{"formula": "lone manganese (Mn) atom on free-standing pristine monolayer h-BN, lattice stretched 2% in both in-plane directions", "xc": "r²SCAN+rVV10", "remark": "not checked against measurements", "barrier to pass through the sheet from where it lands [eV]": 5.59}
{"formula": "gas-phase Sc(N(CH3)2)3 + H -> Sc(CH3NCH2)(N(CH3)2)2 + H2", "xc": "transition-state theory with Eckart tunneling on PBE0-D3(BJ)//ωB97X-D3(BJ)", "remark": "not checked against measurements; in ωB97M-V at 300 °C it's limited by collisions, so only an upper bound; overstated, as the saddle lies below the reactants", "log10 of the rate constant in cm³ molecule⁻¹ s⁻¹ (100 °C, high-pressure limit)": -8.7, "log10 of the rate constant in cm³ molecule⁻¹ s⁻¹ (200 °C, high-pressure limit)": -8.6, "log10 of the rate constant in cm³ molecule⁻¹ s⁻¹ (300 °C, high-pressure limit)": -8.6, "log10 of the rate constant in cm³ molecule⁻¹ s⁻¹ (400 °C, high-pressure limit)": -8.6}
{"formula": "InN(0001) surface with spectator H adatoms away from the reaction site", "case": "reaction NH2* + H* → NH3(g) (recombinative desorption) at two neighbouring top atoms (In-NH2 and In-H), H-covered to 0.75 monolayer, 1.30 nm² periodic surface cell", "xc": "r²SCAN+rVV10", "remark": "the surface rearranged as it relaxed", "Bader charge of the reacting H atom at the transition state [e]": -0.05, "Bader charge of the reacting N atom at the transition state [e]": -1.17}
{"formula": "B4 ZnO", "case": "copper-on-zinc substitution neighboring a sulfur-on-oxygen substitution, C1-symmetric defect with net charge +2", "xc": "RPBE at r²SCAN's lattice", "bond length S-O (at the defect) [Å]": 1.691}
{"formula": "reaction SiH3N(CH3)2* → N(CH3)2* + SiH3* on Si-terminated MnP-type RhSi(011) (axes b < a < c) precovered with 7.6 Cl per nm²", "case": "A = 1.58 nm²", "xc": "harmonic transition-state theory on RPBE//rev-vdW-DF2", "remark": "the layer rearranges into a higher form than its reference, and a lower one may exist; may be too fast, as any rise to the separated fragments isn't counted; the reactant is unbound in this method, so this means little", "log10 of the forward rate constant in s⁻¹ (200 °C)": 7.9, "log10 of the forward rate constant in s⁻¹ (300 °C)": 8.7, "log10 of the forward rate constant in s⁻¹ (400 °C)": 9.4}
{"formula": "the gas-phase ligand exchange NbH2F3 + BH3 → NbH3F2 + BH2F", "xc": "CCSD(T)//ωB97X-D3(BJ)", "remark": "not checked against measurements", "reaction enthalpy at 298 K [kJ/mol]": -30.5}
{"formula": "Ga2O3 in the amorphous phase", "case": "H atom (neighbours Ga at 1.53 Å (which has 3 O); nearest O at 2.23 and 2.66 Å) at interstitial H (charge -1; as H on metal; nearest metals Ga at 1.5 Å, Ga at 2.6 Å, Ga at 2.6 Å, Ga at 2.7 Å and Ga at 3.4 Å)", "xc": "LAK on r²SCAN geometries", "remark": "such values missed their lab check, which had only other elements; a learned potential made the glass; usually not the lowest form at this charge", "quadrupole coupling C_Q of ²H [MHz]": 0.090, "field-gradient asymmetry η": 0.02}
{"formula": "gaseous InCl2(hmds)", "case": "name: (bis(trimethylsilyl)amido)dichloroindium", "xc": "binary-encounter-Bethe (BEB) theory on Hartree-Fock orbitals with an ωB97M-V threshold", "remark": "not checked against measurements", "total electron-impact ionization cross section at 70 eV [Å²]": 33.6, "total electron-impact ionization cross section at 100 eV [Å²]": 32.7, "total electron-impact ionization cross section at 200 eV [Å²]": 25.9, "total electron-impact ionization cross section at 500 eV [Å²]": 15.2, "total electron-impact ionization cross section at 1000 eV [Å²]": 9.23}
{"formula": "sinoite (Si2N2O)", "case": "antimony-on-silicon substitution, net spin moment: 1 μB for charge -2, 0 μB for charge -3, metastable defect configuration for charge -3", "xc": "DD-r²SCAN", "remark": "one charge is never the lowest (negative U); the same atoms are lower as another defect; such barriers missed their lab check, and real ones can be far lower", "classical capture barrier from the configuration-coordinate curves (electron capture at charge -2) [eV]": 0.00, "Marcus capture barrier (electron capture at charge -2) [eV]": 0.00}
{"formula": "Ti2AlN", "sg": "No. 194", "case": "C bound to the N vacancy", "xc": "PBEsol on rescaled r²SCAN geometries", "remark": "not checked against measurements; the lowest interstitial has a host atom off its site, which may take a high barrier to reach; in the undisturbed crystal it would dissolve less, bind to vacancies more strongly and perhaps move faster", "log10 of the vacancies per host atom needed to trap half of the C (100 °C)": -50.3, "log10 of the vacancies per host atom needed to trap half of the C (400 °C)": -27.8, "log10 of the vacancies per host atom needed to trap half of the C (800 °C)": -17.4}
{"formula": "tetragonal rutile SnO2", "case": "antimony-on-tin substitution neighboring a zinc-on-tin substitution, q = +1, S = 1, approximate C1 symmetry", "xc": "DD-PBE0 on HSE06 geometries", "net spin on all the O atoms [electrons]": 2.03, "net spin on all the Sb atoms [electrons]": 0.00, "net spin on all the Sn atoms [electrons]": -0.03, "net spin on all the Zn atoms [electrons]": 0.00}
{"formula": "a regular O atom near the interface of SiO2 on the polar faces of 4H-SiC", "case": "0.9 Å into the amorphous SiO2 from interface 1, the Si face, (0001), of 4H-SiC against SiO2, total charge +1, reaction: H in a bond of the channel → H on the interface's O", "xc": "HSE06", "remark": "one path at one site in one model; not checked against measurements", "reverse barrier [eV]": 1.17}
{"formula": "SiO2(101) (α-cristobalite, 4.9 single silanols/nm²)", "case": "reaction O-SiH3* + OH → O-SiH2(OH)* + H (ligand's substitution by a radical; following O-H* + SiH3(NiPr2) → O-SiH3* + HNiPr2; the grafted Si is bonded to one O of the surface), simulation cell of area 1.63 nm²", "xc": "HSE06-D3(BJ)//r²SCAN+rVV10", "remark": "not checked against measurements; no saddle was found", "overall barrier (largest rise from any state to a later one, desorption included) [eV]": 0.05}
{"formula": "clean InAs(110)", "case": "etch step CHF3(g) → CHF2 (on 1 As) + F (on 1 In) (CHF3 breaking its C-F bond), in-plane cell area of 1.57 nm²", "xc": "r²SCAN+rVV10", "change in the cell's outward dipole (at the transition state, from the surface before the step) [e Å]": -0.07, "change in the cell's outward dipole (with the products adsorbed, from the surface before the step) [e Å]": -0.31}
{"formula": "rutile TiO2 supercell (16 formula units) with 1 Sc and 1 Sb substituting for Ti atoms", "case": "lowest arrangement found, stress-free, space group Fmmm, the ideal rutile cell's axes a ≤ b", "xc": "LDA", "remark": "not checked against measurements", "lattice constant a [Å]": 4.570, "lattice constant b [Å]": 4.570, "lattice constant c [Å]": 2.949, "volume per formula unit [Å³]": 30.81}
{"formula": "anatase (TiO2)", "case": "magnesium-on-titanium substitution neighboring the hydrogen interstitial, charge -1, C1 but nearly Cs symmetry, local vibrational mode: the 2nd highest of 2, a bend or wag of H across its bond to O", "xc": "r²SCAN", "isotope shift of the harmonic wavenumber (¹⁸O in place of ¹⁶O at an O 0.97 Å from the defect's H) [cm-1]": -2.7}